Calculated properties

| Formula | Symmetry | Functional | Result |
|---|---|---|---|
| Ba4CuAg3 | Pmm2, no. 25 | DFT-r2SCAN | bulk modulus B 22 GPa |
| Tl2HgNpI6 | R3, no. 146 | r2SCAN+U | avg. Bader vol. (Tl) 34.6 Å3; avg. Bader vol. (Hg) 47.3 Å3; avg. Bader vol. (Np) 21.4 Å3; avg. Bader vol. (I) 53.0 Å3 |
| YScPt4Si2 | Amm2, no. 38 | DFT-r2SCAN | reflectivity for light of wavelength 450 nm 50 %; reflectivity for light of wavelength 550 nm 49 %; reflectivity for light of wavelength 633 nm 47 %; reflectivity for light of wavelength 650 nm 47 % |
| RbSiHSe3 | C2/m | r2SCAN+rVV10 | number of 4p electrons per rubidium atom in filled states 6.0; occupied Rb 4p band center relative to the valence band maximum -10.76 eV; number of 3p electrons per silicon atom in filled states 2.3; number of 1s electrons per hydrogen atom in filled states 0.7; occupied H 1s band center relative to the valence band maximum -5.05 eV; number of 4p electrons per selenium atom in filled states 4.6 |
| P4S6 | P21/m | r2SCAN+rVV10 | number of 3p electrons per phosphorus atom in filled states 3.0; number of 3p electrons per sulfur atom in filled states 4.4; occupied S 3p band center relative to the valence band maximum -2.74 eV |
| CsCuScF6 | Imma | r2SCAN+U | avg. Bader vol. (Cs) 38.9 Å3; avg. Bader vol. (Cu) 8.7 Å3; avg. Bader vol. (Sc) 8.1 Å3; avg. Bader vol. (F) 15.5 Å3 |
| Sr3Zn9Al2 | Immm, no. 71 | DFT-r2SCAN | ρλ product along the least favorable axis 29.7 ×10⁻¹⁶ Ω m² |
| C24H28LiN8S4Sm | I-4, no. 82 | r2SCAN+rVV10 | Vzz(Li) -0.052 ×10²¹ V/m²; EFG asymmetry parameter η at the Li site 0.00; absolute value of eQV_zz/h at the lithium nucleus 0.050 MHz; max. NQR freq. (Li) 0.025 MHz; Vzz(S) 19.0 ×10²¹ V/m²; EFG asymmetry parameter η at the S site 0.41 |